[HSE06@PBE] Sb2Te3 (antimony(III) telluride), 2D slab, +0.5% biaxial strain in its plane (remark: doubtful: the step to a band edge, which was taken from another method's bands, may not hold here): VBM depth below vacuum = 5.03 eV
[revPBE+D3(BJ)] Bi4Se3Te3, 2D slab: VBM depth below vacuum = 5.56 eV
[HSE06@PBE] ZrSnS4, sheet, +0.5% biaxial strain in its plane: VBM depth below vacuum = 7.16 eV
[DFT (r2SCAN)] Hf2ZrS2Se4, sheet, +2.25% uniaxial strain in its plane, at right angles to a shortest lattice vector (remark: doubtful): VBM depth below vacuum = 6.11 eV
[DFT (PBE)] Pt4S4Te3Se, sheet (remark: doubtful): VBM depth below vacuum = 4.90 eV
[DFT-LDA] GaTe (gallium(II) telluride), 2D slab, +1% biaxial strain in its plane: VBM depth below vacuum = 5.19 eV
[hybrid DFT (HSE06)] MoSSe, sheet, +1.2% uniaxial strain along a shortest lattice vector (remark: doubtful): VBM depth below vacuum = 5.71 eV
[DFT (r2SCAN)] SnSe2 (tin(IV) selenide), 2D slab: VBM depth below vacuum = 6.28 eV
[DFT-LDA] SrBiSe2F, 2D slab: VBM depth below vacuum = 5.43 eV
[DFT (PBE)] BiSb5Te9, 2D slab, +2% uniaxial strain along a shortest lattice vector, other dimensions held: VBM depth below vacuum = 5.12 eV
[DFT (PBE)] W2HfS3Se3, sheet (remark: doubtful): VBM depth below vacuum = 5.67 eV
[WC] Sb2SeTe2, 2D slab: VBM depth below vacuum = 5.06 eV
[DFT (PBEsol)] CdI2 (cadmium(II) iodide), 2D slab: VBM depth below vacuum = 6.30 eV
[MS2] In3GaSe3S, 2D slab, +0.75% biaxial strain in its plane: VBM depth below vacuum = 6.11 eV
[DFT (PBE)] GdLaBr6 (gadolinium lanthanum bromide), 2D slab, on the lattice of GdYBr6: VBM depth below vacuum = 7.56 eV
[PBEsol+D3(BJ)+SOC] InSe, sheet: VBM depth below vacuum = 5.40 eV
[DFT (PBE)] In2Ga2SeSTe2, 2D slab (remark: doubtful): VBM depth below vacuum = 5.42 eV
[DFT (r2SCAN)] ScTeCl, 2D slab, +1.2% uniaxial strain in its plane, at right angles to a shortest lattice vector: VBM depth below vacuum = 7.27 eV
[hybrid DFT (HSE06)] CdBr2, sheet, -0.75% biaxial strain in its plane: VBM depth below vacuum = 8.02 eV
[HSE03] In2SeS, 2D slab, -1% biaxial strain in its plane (remark: doubtful): VBM depth below vacuum = 6.71 eV
[r²SCAN+D3(BJ)] Bi2Te3 (bismuth(III) telluride), 2D slab: VBM depth below vacuum = 5.43 eV
[DFT (PBEsol)] SnO (stannous oxide), 2D slab, +1% uniaxial strain in its plane, at right angles to a shortest lattice vector: VBM depth below vacuum = 5.45 eV
[hybrid DFT (HSE06)] ScSbSeTe2, sheet: VBM depth below vacuum = 5.67 eV
[DFT (PBEsol)] HfSn3S8 (hafnium tin sulfide), 2D slab: VBM depth below vacuum = 6.74 eV